Calculated properties

TlHF2 in P63/mmc, hexagonal; Hartree-Fock; V/N 22.5 Å³/atom
ZnPtCoTi in I-4m2, tetragonal; DFT (PBEsol); calculated bandgap 0.00 eV
MnCa2SbO6 in C2/m, monoclinic; DFT (PBEsol) (remark: not the ground state); G_Hill 65.18 GPa; isotropic Young's modulus in the Voigt–Reuss–Hill (VRH) scheme 170.0 GPa; largest local spin magnetic moment μ_spin 3.270 μ_B; Poisson's ratio (Hill) 0.304; longitudinal sound velocity vl (polycrystalline) 6.809 km/s; shear sound speed (polycrystalline) 3.613 km/s
BiCu2LaO2Te2 in Cmm2, orthorhombic, Cmm2 site ordering; SOGGA (remark: doubtful: it includes the strain energy of another functional's geometry); formation energy per atom -1.23 eV per atom
NiPt2Si in Fmmm, orthorhombic; DFT (r2SCAN) (remark: doubtful: the average over energy may be far from the value at the Fermi level itself, and can even change the other way); density of states within about 0.2 eV of the Fermi energy 0.353 states/eV per atom
GaBN2 in P-4m2; HSE06+BSE; refractive index at 589 nm including excitonic effects 2.390
Cd2Sn2S3Se in P4/mmm, tetragonal; BEEF-vdW; density of states within about 0.2 eV of the Fermi energy 0.162 states/eV per atom
ZnPt2Ca2 in Immm, orthorhombic; DFT (PBEsol); Debye characteristic temperature from elastic data 255.3 K
GaCo2V in P4/mmm, tetragonal, P4/mmm-ordered, unlike-pair fraction 33%; BEEF-vdW; density of states within about 0.4 eV of the Fermi energy 0.809 states/eV per atom; spin polarisation near the Fermi level 49.31 %; largest local spin magnetic moment μ_spin 0.865 μ_B
AlCo3WMo2Ge2 in Pm, monoclinic; optPBE-vdW (remark: doubtful: it includes the strain energy of another functional's geometry); formation energy per atom -0.01 eV per atom
MoNi2Te6 in C2/m, monoclinic; rVV10 (remark: not the ground state); spin polarisation near the Fermi level -9.82 %
TiMo4Co in C2/m; PET-OMat-S (machine-learned potential); B0 202 GPa
BiCu2AgSe4 in I-42m, tetragonal; DFT (r2SCAN); B0 59 GPa
FeZr3Hf3Sb2 in P-62m, hexagonal; PBEsol+DMFT; largest long-lived d-shell local moment in the paramagnetic state 0.407 μ_B; largest instantaneous d-shell magnetic moment 1.789 μ_B; mass enhancement m*/m 1.132
Zn2SrTe3 in P-3m1, trigonal; DFT (r2SCAN); crystal density 5.961 g/cm3; avg. NN distance rNN 2.964 Å; unit-cell parameter a 4.258 Å; unit cell dimension c 10.66 Å; mean Zn-site bond distance (CN = 6) 2.923 Å
YScAl4N6 in Pm, +2.4% uniaxial strain along [001], other dimensions held; HSEsol; calculated minimum direct energy gap 2.421 eV
Ga3InSbAs3 in P1, triclinic; DFT (LDA) (remark: doubtful: it includes the strain energy of another functional's geometry); formation energy per atom -0.21 eV per atom
C6H6BrN in P21/m, at 3 GPa; DFT (LDA) (remark: doubtful); hole eff. mass (directional harmonic avg.) 3.067 mₑ
SnInCuSe4 in Imma, orthorhombic; DFT (PBEsol); V/N 23.7 Å³/atom
CoPbCsH6 in Cm, monoclinic; DFT (PBEsol); crystal density 5.460 g/cm3; avg. NN distance rNN 1.777 Å; unit-cell parameter a 8.462 Å; lattice parameter b 4.882 Å; unit cell dimension c 5.965 Å; β angle of the conventional unit cell 90.03 °
W3CrTa4N4 in I4mm, tetragonal; DFT (PBEsol); V/N 11.9 Å³/atom
ZnSnPb2Te4 in R-3m, rhombohedral; DFT (r2SCAN); crystal density 7.377 g/cm3; avg. NN distance rNN 3.105 Å; unit-cell parameter a 4.436 Å; unit cell dimension c 43.95 Å; mean Zn-site bond distance (CN = 6) 2.968 Å
Ti7C2N5 in C2/m, monoclinic, at 4 GPa; DFT (r2SCAN); density of states within about 0.4 eV of the Fermi energy 0.362 states/eV per atom
ZrS3 in Cmcm, orthorhombic; EV93; average electron effective mass 0.79 mₑ